Computed values

When antisite N on the Si sublattice in beta-N4Si3 (P63/m) (q = +2, S = 1/2, approximate Cs symmetry) is calculated with r2SCAN on HSE06 geometries, the total spin-up minus spin-down population of the N atoms is 0.98 electrons and the total spin-up minus spin-down population of the Si atoms is 0.01 electrons.